First-principles data

| Crystal | Symmetry | Functional | Result |
|---|---|---|---|
| monoclinic La2CoNi | P2_1/m | r2SCAN meta-GGA | Co-site Vzz 1.42 ×10²¹ V/m²; Co quadrupolar asymmetry parameter ηQ 0.06; unsigned quadrupole coupling constant (QCC) of Co 14.4 MHz; maximum cobalt nuclear quadrupole resonance (NQR) frequency 3.08 MHz; Ni-site Vzz 2.52 ×10²¹ V/m²; Ni quadrupolar asymmetry parameter ηQ 0.80 |
| orthorhombic CaLa3Ir2 | Ibam | r2SCAN meta-GGA | density of states at the Fermi energy 0.62 per eV per atom |
| cubic CaMgAgZn | F-43m | r2SCAN meta-GGA | Ca 3d projected DOS at the Fermi level (states/eV per Ca atom) 0.79; Ag 4d projected DOS at the Fermi level (states/eV per Ag atom) 0.033; Zn 3d projected DOS at the Fermi level (states/eV per Zn atom) 0.004 |
| orthorhombic La2MgO4 | Cmce | GW (G0W0 from r²SCAN) | Z(VBM) 0.77; spectral weight of the quasiparticle peak at the CBM 0.82 |